Calculated properties

Si2ON2 in Cmc21, interstitial F, with the pure elements as reservoirs by HSE06 hybrid DFT (remark: a lower state may be missing; not checked against measurements) => formation energy ΔEf with the Fermi level at the center of the bandgap -1.84 eV, most stable charge state with the Fermi level at midgap -1 e, formation energy at the VBM for charge state +1 -0.67 eV, formation energy at the VBM for charge state -1 1.46 eV
Ru (0001), bare, reaction Ru(EtCp)2 → C14H17Ru* + H* (by C-H scission; Ru(EtCp)2 = bis(ethylcyclopentadienyl)ruthenium) at a full inhibitor layer of N,N-dimethylaniline (bound by PhNMe2 → C8H10N* + ½ H2; 1.9 per nm²), simulation cell cross-section 1.57 nm² by optB88-vdW//r²SCAN+rVV10 (remark: not checked against measurements) => TS energy relative to separated reactants 0.84 eV, activation energy Ea referenced to the adsorbed state 1.82 eV, ΔE‡ shift of the TS level by the inhibitor (inhibited − uninhibited, best site on each) 2.51 eV, adsorbed-product state energy with respect to the isolated reactants 0.54 eV